DFT results

formula; symmetry; system; method; remark; result
AsF₃O₄Sn₃; R3, #146; -; SCAN+rVV10; -; theoretical minimum vertical band gap 4.015 eV
As₂NbSn₂Ti; P4mm, #99; -; PET-OMAD-S (machine-learned potential); -; V/N 19.4 Å3/atom
B₂MoV; Amm2, #38; -; GGA-PBEsol; -; "near-Fermi-level density of states (DOS, window half-width ≈ 0.2 eV) 0.449 states/eV per atom; ⟨vF⟩ 4.599 10⁵ m/s"
BeCu₂S₄Zr; Fmm2, #42; -; HSE06 hybrid DFT; -; theoretical energy band gap 2.30 eV
Mn3FePt4; P4/mmm; -; HSE06 hybrid DFT; "not the ground state; doubtful: the cell isn't fully relaxed"; "near-Fermi-level density of states (DOS, window half-width ≈ 0.2 eV) 0.194 states/eV per atom; spin polarization around the Fermi energy -8.19 %; maximum atom-resolved spin moment 4.388 μB"
C₄Hf₂TaV₃; P3̄m1, #164; on the lattice of Ti2TaV3C4; PBEsol+DMFT; -; "largest persistent d-electron local moment in the paramagnet 0.586 μB; largest equal-time local magnetic moment of any d shell 1.851 μB; quasiparticle mass renormalization 1.574"
PuIn3; P4/mmm; +2.4% biaxial strain in the (001) plane, other dimensions held; PET-OMat-S (machine-learned potential); not the ground state; "strain energy 10.23 meV atom⁻¹; average in-plane stress (tensile positive) 2.524 GPa"
FeIr3; P63/mmc; on the lattice of WIr3; GGA-PBEsol; -; "near-Fermi-level density of states (DOS, window half-width ≈ 0.2 eV) 1.205 states/eV per atom; spin polarization around the Fermi energy 52.31 %; maximum atom-resolved spin moment 2.699 μB"
Al₅CoNi₄; P4/mmm, #123; -; GGA-PBEsol; -; E_f -0.66 eV/atom
Ti₄W₅; I4/mmm, #139; +2.4% uniaxial strain along [100]; EAM (force field); -; V/N 16.7 Å3/atom
Ga₂GeIr₄SiSr₄; I4mm, #107; +2.4% uniaxial strain along [100], other dimensions held; r2SCAN meta-GGA; -; "near-Fermi-level density of states (DOS, window half-width ≈ 0.4 eV) 0.455 states/eV per atom; strain energy 6.706 meV atom⁻¹; uniaxial stress (tension positive) 3.795 GPa"
C₁₈H₄Cl₄N₄S₄; P1̄, #2; at 2 GPa; r2SCAN+SOC; -; theoretical minimum vertical band gap 1.350 eV